DFT results

Formula  Space group  System  Functional  Nearest P–Ni separation [angstrom]  Nearest P–Al separation [angstrom]  P–vacancy distance (vacancy on the nearest ideal Al site) [angstrom]
Ni2Al3  P-3m1  P migration by the interstitial mechanism, at rest P takes a site of Al and pushes that atom out, at the highest saddle for diffusion within the (001) plane, P next to 3 Ni and 6 Al, host Al displaced off the lattice sites  r2SCAN  2.27  2.32  1.44